Compound & Space group & Method & Result \\
\hline
IrMn$_{3}$B & Pm$\bar{3}$m & r2SCAN meta-GGA & volumetric mass density 9.79 g/cm3; E$_{hull}$ (compound itself excluded from the hull) 413 meV/atom; cohesive energy of the solid 4.62 eV per atom; DOS at E$_{F}$ 0.59 per eV per atom \\
Mo$_{2}$ZrN$_{4}$ & P2$_{1}$2$_{1}$2$_{1}$ & r2SCAN meta-GGA & volumetric mass density 7.12 g/cm3; E$_{hull}$ (compound itself excluded from the hull) -164 meV/atom; cohesive energy of the solid 6.30 eV per atom \\
MnCoYF$_{7}$ & Cc & r2SCAN+U & volumetric mass density 4.49 g/cm3; E$_{hull}$ (compound itself excluded from the hull) 38 meV/atom \\
Cu$_{4}$CaO$_{3}$ & P$\bar{1}$ & r2SCAN meta-GGA & volumetric mass density 5.34 g/cm3; E$_{hull}$ (compound itself excluded from the hull) 124 meV/atom; cohesive energy of the solid 4.35 eV per atom \\
GaNbWO6 & Pbcn & r2SCAN meta-GGA & volumetric mass density 7.55 g/cm3; E$_{hull}$ (compound itself excluded from the hull) 105 meV/atom; cohesive energy of the solid 6.12 eV per atom; DOS at E$_{F}$ 0.14 per eV per atom \\
V$_{8}$Al$_{2}$ScNaK$_{2}$Si$_{14}$O$_{46}$ & P1 & r2SCAN+U+rVV10 & volumetric mass density 2.28 g/cm3; E$_{hull}$ (compound itself excluded from the hull) 75 meV/atom \\
ZnY$_{2}$As$_{2}$Se & P3m1 & r2SCAN+rVV10 & volumetric mass density 5.48 g/cm3; E$_{hull}$ (compound itself excluded from the hull) 5 meV/atom; cohesive energy of the solid 4.69 eV per atom; DOS at E$_{F}$ 0.05 per eV per atom \\
Ta27Os18C26 & P3 & r2SCAN meta-GGA & volumetric mass density 16.76 g/cm3; E$_{hull}$ (compound itself excluded from the hull) 38 meV/atom; cohesive energy of the solid 8.35 eV per atom; DOS at E$_{F}$ 0.37 per eV per atom \\